Calculated properties

compound & space group & case & method & theoretical band gap [eV] \\
\hline
BaSrSe2O8 & P-3m1 & on the lattice of BaSrS2O8 & DFT (LDA) & 4.0 \\